[HSE06 on r2SCAN+rVV10 geometries] 2H-MoTe2 (space group P63/mmc) doped with 1.6×10²¹ cm⁻³ bromine occupying 6.25% of the tellurium sites, bulk, supercell with neutral dopants, fixed undoped r2SCAN+rVV10 lattice, Wyckoff site symmetry m, spin-orbit coupling omitted (remark: not checked against measurements; another form is close in energy, and other methods may prefer it): magnetic moment per dopant = 1 μB, magnetic moment on Br = 0.01 μB, magnetic moment on Br's neighbors = 1.48 μB
[harmonic transition-state theory on RPBE//rev-vdW-DF2] the reaction Si2Cl6* → 2 SiCl3* on Ni-terminated δ-Ni2Si(100) (axes b < a < c) precovered with 1.9 PF3 per nm², 1.05 nm² cell (remark: close to its periodic image, so may depend on the cell's size; only an estimate, as no saddle converged; the reactant is unbound in this method, so this means little): log10 of the forward rate constant in s⁻¹ (200 °C) = -1.5, log10 of the forward rate constant in s⁻¹ (300 °C) = 1.0, log10 of the forward rate constant in s⁻¹ (400 °C) = 2.7
[G0W0@ωB97X-D3(BJ)//ωB97X-D3(BJ)] gaseous NbF5(OMe2), name: (dimethyl ether)pentafluoroniobium (remark: not checked against measurements): binding energy of occupied level 19 (counted from the highest, with levels of like energy grouped) = 33.7 eV, binding energy of occupied level 20 (counted from the highest, with levels of like energy grouped) = 35.2 eV, binding energy of occupied level 21 (counted from the highest, with levels of like energy grouped) = 36.3 eV
[DFT-r2SCAN] a-GaZnO (Ga:Zn = 5:1), Zn atom (bonded to 4 O; 3.81 Å from the defect) at an O vacancy with one H 2.2 Å away (charge -1; as H on metal; the missing O was bonded to 2 Ga and 1 Zn; the metals nearest to the vacant site are Ga at 1.6 Å, Ga at 1.7 Å, Zn at 2.4 Å, Ga at 3.0 Å and Ga at 3.1 Å) (remark: such values missed their lab check; a learned potential made the glass; metals trap two of the electrons): quadrupole coupling C_Q of ⁶⁷Zn = 32.8 MHz, field-gradient asymmetry η = 0.69